{"formula": "Si-I", "case": "Au–Si complex (Au(Si)–Si(i)), trigonal C_3v center, charge q = -1", "xc": "DFT-r2SCAN", "bond length Si-Au (at the defect, 64-site cell, one k-point) [Å]": 2.333, "net spin moment [μB]": 0}